Calculated properties

When gaseous SiH3OO (name: silylperoxyl radical) is calculated with binary-encounter-Bethe (BEB) theory on Hartree-Fock orbitals with an ωB97M-V threshold, the maximum total electron-impact ionization cross section is 6.32 Å².
We ran binary-encounter-Bethe (BEB) theory on Hartree-Fock orbitals with an ωB97M-V threshold on gaseous TeO2(OH) (name: hydroxodioxotellurium) (remark: not checked against measurements) and found that its maximum total electron-impact ionization cross section is 7.85 Å² and its electron energy at which the ionization cross section peaks is 90 eV.
We ran binary-encounter-Bethe (BEB) theory on Hartree-Fock orbitals with an ωB97M-V threshold on gaseous GeMe3(SiCl3) (name: trimethyl(trichlorosilyl)germane) (remark: not checked against measurements) and found that its maximum total electron-impact ionization cross section is 23.4 Å² and its electron energy at which the ionization cross section peaks is 70 eV.
We ran binary-encounter-Bethe (BEB) theory on Hartree-Fock orbitals with an ωB97M-V threshold on gaseous BMe(NH2)2 (name: diamino(methyl)borane) (remark: not checked against measurements) and found that its maximum total electron-impact ionization cross section is 9.87 Å² and its electron energy at which the ionization cross section peaks is 77 eV.
We ran binary-encounter-Bethe (BEB) theory on Hartree-Fock orbitals with an ωB97M-V threshold on gaseous SrS (name: strontium monosulfide) (remark: not checked against measurements) and found that its maximum total electron-impact ionization cross section is 14.4 Å² and its electron energy at which the ionization cross section peaks is 36 eV.
We ran binary-encounter-Bethe (BEB) theory on Hartree-Fock orbitals with an ωB97M-V threshold on gaseous GeH3(CF3) (name: (trifluoromethyl)germane) (remark: not checked against measurements) and found that its maximum total electron-impact ionization cross section is 8.08 Å² and its electron energy at which the ionization cross section peaks is 94 eV.
We ran binary-encounter-Bethe (BEB) theory on Hartree-Fock orbitals with an ωB97M-V threshold on gaseous RhCp(C2Me2)(CO) (name: (2-butyne)(carbonyl)(cyclopentadienyl)rhodium) (remark: not checked against measurements; Hartree-Fock's electronic state may differ from DFT's) and found that its maximum total electron-impact ionization cross section is 28.1 Å² and its electron energy at which the ionization cross section peaks is 78 eV.
We ran binary-encounter-Bethe (BEB) theory on Hartree-Fock orbitals with an ωB97M-V threshold on gaseous BMeBr2 (name: dibromo(methyl)borane) (remark: not checked against measurements) and found that its maximum total electron-impact ionization cross section is 12.2 Å² and its electron energy at which the ionization cross section peaks is 66 eV.
When gaseous AuCl(NH3) (name: amminechlorogold) is calculated with binary-encounter-Bethe (BEB) theory on Hartree-Fock orbitals with an ωB97M-V threshold (remark: not checked against measurements; Hartree-Fock's electronic state may differ from DFT's), the maximum total electron-impact ionization cross section is 13.2 Å² and the electron energy at which the ionization cross section peaks is 72 eV.
We ran binary-encounter-Bethe (BEB) theory on Hartree-Fock orbitals with an ωB97M-V threshold on gaseous SbH2(OiPr) (name: dihydrido(isopropoxo)antimony) (remark: not checked against measurements) and found that its maximum total electron-impact ionization cross section is 14.3 Å² and its electron energy at which the ionization cross section peaks is 72 eV.
When gaseous TaCl5 (name: tantalum pentachloride) is calculated with binary-encounter-Bethe (BEB) theory on Hartree-Fock orbitals with an ωB97M-V threshold (remark: not checked against measurements; Hartree-Fock's electronic state may differ from DFT's), the maximum total electron-impact ionization cross section is 18.2 Å² and the electron energy at which the ionization cross section peaks is 73 eV.
We ran binary-encounter-Bethe (BEB) theory on Hartree-Fock orbitals with an ωB97M-V threshold on gaseous Si(SiH3)3 (name: tris(silyl)silicon) (remark: not checked against measurements) and found that its maximum total electron-impact ionization cross section is 16.9 Å² and its electron energy at which the ionization cross section peaks is 58 eV.
When gaseous S(O)H2 (name: dihydridooxosulfur) is calculated with binary-encounter-Bethe (BEB) theory on Hartree-Fock orbitals with an ωB97M-V threshold (remark: not checked against measurements), the maximum total electron-impact ionization cross section is 5.35 Å² and the electron energy at which the ionization cross section peaks is 81 eV.
When gaseous ZnMe(OiPr) (name: isopropoxo(methyl)zinc) is calculated with binary-encounter-Bethe (BEB) theory on Hartree-Fock orbitals with an ωB97M-V threshold (remark: not checked against measurements), the maximum total electron-impact ionization cross section is 15.1 Å² and the electron energy at which the ionization cross section peaks is 82 eV.
We ran binary-encounter-Bethe (BEB) theory on Hartree-Fock orbitals with an ωB97M-V threshold on gaseous La(iPrCp) (name: (isopropylcyclopentadienyl)lanthanum) (remark: not checked against measurements; its ionization threshold is unsure; Hartree-Fock's electronic state may differ from DFT's; a ground state's spin is unsure; spin-contaminated) and found that its maximum total electron-impact ionization cross section is 26.2 Å² and its electron energy at which the ionization cross section peaks is 63 eV.
When gaseous Ru(CO)3(PMe3) (name: tricarbonyl(trimethylphosphine)ruthenium) is calculated with binary-encounter-Bethe (BEB) theory on Hartree-Fock orbitals with an ωB97M-V threshold (remark: not checked against measurements; Hartree-Fock's electronic state may differ from DFT's), the maximum total electron-impact ionization cross section is 25.0 Å² and the electron energy at which the ionization cross section peaks is 82 eV.
When gaseous Ru(CO)4(PF3) (name: tetracarbonyl(trifluorophosphine)ruthenium) is calculated with binary-encounter-Bethe (BEB) theory on Hartree-Fock orbitals with an ωB97M-V threshold (remark: not checked against measurements; Hartree-Fock's electronic state may differ from DFT's), the maximum total electron-impact ionization cross section is 19.1 Å² and the electron energy at which the ionization cross section peaks is 101 eV.
We ran binary-encounter-Bethe (BEB) theory on Hartree-Fock orbitals with an ωB97M-V threshold on gaseous InH(NEt2) (name: (diethylamido)hydridoindium) (remark: not checked against measurements) and found that its maximum total electron-impact ionization cross section is 17.6 Å² and its electron energy at which the ionization cross section peaks is 74 eV.
We ran binary-encounter-Bethe (BEB) theory on Hartree-Fock orbitals with an ωB97M-V threshold on gaseous InF2 (name: indium difluoride) (remark: not checked against measurements) and found that its maximum total electron-impact ionization cross section is 5.59 Å² and its electron energy at which the ionization cross section peaks is 114 eV.
When gaseous CF3COOH (name: trifluoroacetic acid) is calculated with binary-encounter-Bethe (BEB) theory on Hartree-Fock orbitals with an ωB97M-V threshold, the maximum total electron-impact ionization cross section is 8.23 Å².
When gaseous Li(OH) (name: hydroxolithium) is calculated with binary-encounter-Bethe (BEB) theory on Hartree-Fock orbitals with an ωB97M-V threshold (remark: not checked against measurements), the maximum total electron-impact ionization cross section is 4.37 Å² and the electron energy at which the ionization cross section peaks is 72 eV.
When gaseous InHEt2 (name: diethylhydridoindium) is calculated with binary-encounter-Bethe (BEB) theory on Hartree-Fock orbitals with an ωB97M-V threshold (remark: not checked against measurements), the maximum total electron-impact ionization cross section is 15.9 Å² and the electron energy at which the ionization cross section peaks is 74 eV.
When gaseous IrClBr3 (name: tribromochloroiridium) is calculated with binary-encounter-Bethe (BEB) theory on Hartree-Fock orbitals with an ωB97M-V threshold (remark: not checked against measurements; its ionization threshold is unsure; Hartree-Fock's electronic state may differ from DFT's; a ground state's spin is unsure), the maximum total electron-impact ionization cross section is 18.7 Å² and the electron energy at which the ionization cross section peaks is 68 eV.
We ran binary-encounter-Bethe (BEB) theory on Hartree-Fock orbitals with an ωB97M-V threshold on gaseous Fe(acac) (name: (acetylacetonato)iron) (remark: not checked against measurements; Hartree-Fock's electronic state may differ from DFT's; a ground state's spin is unsure) and found that its maximum total electron-impact ionization cross section is 16.6 Å² and its electron energy at which the ionization cross section peaks is 82 eV.